{"formula": "monoclinic HfO2(010) between TiN(001) electrodes with 3.7 more O per nm²", "case": "Al on Hf's site (3.3 Å into the monoclinic HfO2(010) from the electrode's outer plane; nearest its centre are Al at 0.0 Å, O at 1.8 Å and O at 1.8 Å) in a stack", "xc": "PBEsol on r²SCAN geometries", "remark": "atoms' shifts narrowly missed their lab check; one small model of the interface", "initial-state Hf 4f binding-energy shift caused by the defect (one atom 3.1 Å from the defect's centre) [eV]": 0.01, "initial-state O 1s binding-energy shift caused by the defect (one atom 3.2 Å from the defect's centre) [eV]": 0.05, "initial-state Hf 4f binding-energy shift caused by the defect (one atom 3.3 Å from the defect's centre) [eV]": 0.12, "initial-state Ti 2p binding-energy shift caused by the defect (one atom 3.3 Å from the defect's centre) [eV]": -0.14, "initial-state Hf 4f binding-energy shift caused by the defect (one atom 3.5 Å from the defect's centre) [eV]": -0.19, "initial-state O 1s binding-energy shift caused by the defect (one atom 3.5 Å from the defect's centre) [eV]": -0.01}
{"formula": "interface model of monoclinic HfO2(001) on a-SiO2", "case": "interstitial H (charge -1; 4.5 Å into the monoclinic HfO2 from the interface; nearest its centre are H at 0.0 Å, Hf at 2.0 Å and Hf at 2.1 Å) in a stack", "xc": "PBEsol on HSE06 geometries", "remark": "atoms' shifts narrowly missed their lab check; one small model of the interface", "initial-state Hf 4f binding-energy shift caused by the defect (one atom 2.0 Å from the defect's centre) [eV]": -0.34, "initial-state Hf 4f binding-energy shift caused by the defect (one atom 2.1 Å from the defect's centre) [eV]": -0.25, "initial-state O 1s binding-energy shift caused by the defect (one atom 2.1 Å from the defect's centre) [eV]": -0.47, "initial-state O 1s binding-energy shift caused by the defect (mean over 2 atoms 2.2 Å from the defect's centre) [eV]": -0.24, "initial-state O 1s binding-energy shift caused by the defect (one atom 2.3 Å from the defect's centre) [eV]": -0.12, "initial-state Hf 4f binding-energy shift caused by the defect (one atom 2.3 Å from the defect's centre) [eV]": -0.24}